Simulation summary

Task: estimate the ωB97M-V/SMD//B3LYP-D4 result for the second transition state in the aqueous cleavage of the B-O bond of BF2-OSi(OH)3 (a cluster model of borosilicate glass) by F⁻ (3 further explicit waters, etchant at 1 mol/L, associative path; at this point: B-F forms, B-O breaks and H transfer) (remark: the vibrations don't confirm a saddle).
Answer: Wiberg index of the scissile B–O bond to the leaving group 0.06, intrinsic atomic orbital partial charge on the central boron atom 1.14 e and intrinsic atomic orbital (IAO) charge of the departing oxygen -0.94 e

Q: What does r²SCAN on r²SCAN+rVV10 geometries give for a B atom (in BCl2; bonded to 2 Cl, and to F of the surface) of reacted BCl3 (split into BCl2F (with F from the slab, with no bond to the surface) and Cl (on Si)) on Si(111) surface with each outermost Si atom capped by one F atom (adsorbate coverage of 0.87 per nm²) (remark: an idealized termination; other products may be lower)?
A: The ground-state Bader charge of B is 2.21 e, the Bader charge on B in the core-hole state, including the charge of the hole is 1.24 e and the Bader electron gain ΔN of the adsorbate in response to core ionization (overestimates the transferred charge) is 0.34.

Q: What does r²SCAN+rVV10 give for the band of the torsion of OH bonded to Ga (mixed with the Ga-O stretch of OH bonded to two Ga; the lower in wavenumber of 2 such; 2 modes per cell) on Ga2O3(010) (β phase, hydroxylated, terminal OH 5.8/nm², bridging OH 5.8/nm²) (cell area 1.4 nm²) (remark: such values missed their lab check in r2SCAN+rVV10; noisy force constants; less sure, as it couples to atoms that were held)?
A: The harmonic vibrational frequency (intensity-weighted average) is 441 cm-1.

Q: What does HSE06 give for the Hf–Hf complex (HfSi–HfSi) in low quartz (SiO2) (lowest formation energy configuration for each q) (remark: the pair may not be bound; not checked against measurements)?
A: The lowest eigenvalue of the elastic dipole tensor in charge state 0 (positive for lattice expansion) is 5.2 eV, the intermediate eigenvalue of the elastic dipole tensor in charge state 0 (positive for lattice expansion) is 5.8 eV and the maximum eigenvalue of the elastic dipole tensor Pij for q = 0 (positive = expansive) is 14.7 eV.

Task: estimate the RPBE result for O diffusion along the Rh(111)/N-terminated TiN(111) coincidence interface (commensurate 16:13 interface supercell, rotated 13.9°, TiN strained -0.4%/-0.4%) (remark: the same calculation in r2SCAN missed its lab check; an idealized interface; metastable, as the host can rebuild around the defect).
Answer: diffusion barrier of interstitial O along [-101] 1.12 eV and diffusion barrier of interstitial O along [1-21] 1.12 eV

Q: What does LDA on r²SCAN+rVV10 geometries give for a shorted capacitor of tetragonal (P4mm) BaTiO3 (001) between Pt(001) electrodes (17 cation planes thick, ending in BaO, fcc Pt strained to fit the film, abrupt single-domain model, with Sr in place of all the outermost cations at its top interface, polarized toward the top interface) (remark: not checked against measurements)?
A: The shift in the top-electrode electron injection barrier, referenced to the stoichiometric interface is -0.45 eV.

Q: What does LAK on r²SCAN geometries give for an O atom (bonded to 1 In, 1 Ga and 1 Zn at 1.84 to 2.12 Å) in amorphous In-Ga-Zn oxide (In:Ga:Zn = 1:3:2) (defect-free, quenched sample 8) (remark: such values missed their lab check; a learned potential made the glass)?
A: The C_Q(¹⁷O) is 3.46 MHz.

Task: estimate the HSE06-D3(BJ)//r²SCAN+rVV10 with a ωB97M-V cluster correction result for the etch step (*Ge)2(*GeI)GeI + H2O(g) → (*Ge)2GeI(OH) + *GeHI (H2O breaking the Ge-Ge dimer bond) on (2×1)-reconstructed Ge(100) carrying one I on every dimer atom (1.28 nm² surface cell) (remark: not checked against measurements).
Answer: adsorption energy of the unreacted molecule (negative = exothermic) -0.20 eV and energy change from the separated reactants to the product 1.13 eV

Task: estimate the HSE06 result for Gd on C's site in Si2CN4 (Aea2) (remark: a charge may not be stable; the host's gap may be too narrow; not checked against measurements; 4f levels left out).
Answer: (2+/1+) defect level above the top of the valence band 1.67 eV, (2+/1+) defect level below the bottom of the conduction band 4.12 eV, (1+/0) defect level above the top of the valence band 1.88 eV and (1+/0) defect level below the bottom of the conduction band 3.91 eV

Task: estimate the HSE06 on r²SCAN geometries result for an In atom (bonded to 5 O; to 6 O without the defect; 3.42 Å from the defect) at interstitial H (charge -1; as a hydroxyl; nearest metals In at 2.5 Å, In at 2.7 Å, In at 2.8 Å, In at 2.9 Å and In at 2.9 Å) in amorphous In2O3 (remark: such values missed their lab check, which had only other elements; a learned potential made the glass; it may ionize in a larger cell; metals trap two of the electrons, and in HSE06 such forms are almost never as stable as charge +1; includes a lasting rearrangement of the glass; the sign means little, as η is near 1).
Answer: ¹¹⁵In NMR quadrupolar coupling parameter C_Q -194 MHz

Task: estimate the PBE0-D3(BJ)/SMD//B3LYP-D4 with 12 explicit outer waters result for the aqueous equilibrium [Co(H2O)6]³⁺ + C3H3N2⁻ ⇌ [Co(C3H4N2)(OH)(H2O)4]²⁺ + H2O (ligand, in any protonation state: imidazole) (remark: the same calculation in ωB97M-V/SMD missed its lab check; the method's mean absolute error on like measurements is 3.3 log units).
Answer: log10 of the stability constant at 25 °C 22.5

Q: What does r2SCAN give for an O vacancy near the interface of SiO2 on the polar faces of GaN (6.1 Å into the amorphous SiO2 from interface 1, the Ga face, (0001), of GaN against SiO2, total charge +1, reaction: Si-H-Si → Si-Si + H on a nearby anion) (remark: one path at one site in one model; more than one step, with one saddle converged; the products have a lower arrangement; not checked against measurements)?
A: The back-reaction barrier, Eb,rev is 0.63 eV.

Task: estimate the RPBE on r²SCAN geometries result for Nb solute in molybdenum silicide (Mo3Si) (Pm-3n, no. 223) (Δμi ≤ 0 and vacancy E_f ≥ 0 as the only bounds on the rich limits, no limits from other compounds) (remark: the same calculation in r2SCAN missed its lab check).
Answer: equilibrium Ea for Mo-vacancy-assisted diffusion from the ground-state site, Mo-rich 5.03 eV and Q (V_Mo mechanism, equilibrium, Si-rich, from the most stable site) 4.62 eV

Q: What does r²SCAN+rVV10 give for the etch step (*N)3SiF + HF(g) + HF(g) → (*N)2SiF2 + *NH + HF(g) (HF breaking the Si-N back bond, with a second HF as the proton's relay) on Si3N4 (amorphous, surface F: 4.3 nm⁻², surface NH: 4.3 nm⁻²) (cleavage of the 1.80 Å bond of the Si initially coordinated by F at 1.58 Å and N at 1.73, 1.77 and 1.80 Å, cell area 1.16 nm²) (remark: its edge-sharing tetrahedra may be unusually reactive; one patch of a glass that a learned potential made; one site of one small amorphous model; the surface is metastable, as it has a lower form)?
A: The vibrational zero-point energy of the separated products relative to that of the separated reactants is 0.14 eV.

Task: estimate the r²SCAN with semicore states result for an O atom (bonded to 4 In at 2.06 to 2.24 Å) in In-Ga-O in the amorphous phase (In:Ga at. ratio 3:1) (quenched, defect-free, sample ID 7) (remark: such values missed their lab check; a learned potential made the glass).
Answer: C_Q(¹⁷O) -2.08 MHz

Q: What does LAK on r²SCAN geometries give for an In atom (neighbours O at 2.04, 2.15, 2.22 and 2.24 Å; H at 1.78 Å; nearest metal Ga at 3.07 Å; 1.78 Å from the defect) at an O vacancy holding one H (charge -1; as H on metal; the missing O was bonded to 2 In and 1 Ga; nearest metals In at 1.9 Å, Ga at 1.9 Å, In at 2.4 Å, Zn at 2.6 Å and Zn at 3.3 Å) in amorphous phase of In-Ga-Zn-O with 2:1:3 cation stoichiometry (remark: such values missed their lab check, which had only other elements; a learned potential made the glass; it may ionize in a larger cell; metals trap two of the electrons, and in HSE06 such forms are almost never as stable as charge +1; the sign means little, as η is near 1)?
A: The ¹¹⁵In NMR quadrupolar coupling parameter C_Q is -267 MHz and the EFG tensor asymmetry is 0.96.

Task: estimate the harmonic transition-state theory on RPBE//rev-vdW-DF2 result for the reaction CHCHCHCC* + O* → CCHCHCC* + OH* on Ir(100) (remark: a lower minimum lies just before the saddle).
Answer: 200 °C forward rate constant per site at unit coverages, log10(k/s⁻¹) 7.7, 300 °C forward rate constant per site at unit coverages, log10(k/s⁻¹) 8.6 and 400 °C forward rate constant per site at unit coverages, log10(k/s⁻¹) 9.2

Task: estimate the rev-vdW-DF2//r²SCAN+rVV10 result for the reaction F* + H* → HF (ligand's removal by adsorbed hydrogen; following HF → F* + H*) on Ta(110) clean surface (1.23 nm² surface cell) (remark: not checked against measurements).
Answer: activation barrier 2.59 eV, reverse barrier height with respect to the products in their adsorbed state 0.02 eV and maximum uphill energy along the full pathway through desorption, from any state to any later one 2.86 eV

Q: What does HSE06 on r²SCAN+rVV10 geometries give for vacancy-compensated Ho-doped HfO2 in the antipolar Pbca structure, 12.5% Ho on cation sites, 3.12% V_O on O sites (fully relaxed Hf28Ho4O62 supercell, one special quasi-random structure) (remark: not checked against measurements; 4f levels left out)?
A: The calculated band-gap energy (counting any defect levels) is 5.45 eV.

Task: estimate the r²SCAN+rVV10 result for the band of the bend of NH bonded to Al and Hf (mixed with the Hf-N stretch of NH bonded to Al and Hf; the higher in wavenumber of 2 such; one mode per cell) at the reacting site after the step N-H* + HfCl4 → N-HfCl3* + HCl on AlN(10-10) with all Al on-top sites singly occupied by NH2 and all N on-top sites by H (cell area 0.9 nm²) (remark: not checked against measurements; noisy force constants; the product may have lower forms).
Answer: per-cell infrared absorption intensity for light polarized normal to the surface 89 km/mol

Q: What does RPBE//rev-vdW-DF2 give for the reaction Rh(EtCp)(cod)* → Rh(cod)* + (EtCp)* on Rh(100) (cod: 1,5-cyclooctadiene) (remark: an adsorbed state has a lower form, perhaps behind a barrier; only an estimate, as no saddle converged; the reactant is unbound in this method, so this means little)?
A: The activation energy (Ea) relative to the adsorbed reactant state is 0.70 eV.

Task: estimate the LAK on r²SCAN geometries result for an In atom (bonded to 5 O; 2.78 Å from the defect) at interstitial H (charge -1; as a hydroxyl; nearest metals Zn at 2.2 Å, Zn at 2.5 Å, Zn at 2.6 Å, In at 2.8 Å and In at 2.9 Å) in amorphous In-Zn oxide (In:Zn = 1:2) (remark: such values missed their lab check, which had only other elements; a learned potential made the glass; it may ionize in a larger cell; metals trap two of the electrons, and in HSE06 such forms are almost never as stable as charge +1).
Answer: ¹¹⁵In NMR quadrupolar coupling parameter C_Q 239 MHz

Q: What does HSE06 give for Ba at the Hf position (BaHf) in monoclinic HfO2 (charge -1, spin 1/2, about C1 symmetry, nucleus: O with 3 Hf at 2.05 to 2.12 Å, 2.66 Å from the atom with the most spin) (remark: this charge is never the stable one)?
A: The Np↑ − Np↓ in the atom's PAW sphere is 0.020 electrons.

Task: estimate the HSE06 result for a P interstitial defect (P_i) in ordered AlSb0.75As0.25 (P-43m, no. 215) (ordered alloy) (remark: the guest may have taken a host atom's site).
Answer: nearest-neighbour distance dNN of P (neighbour: Al), charge +3 2.44 Å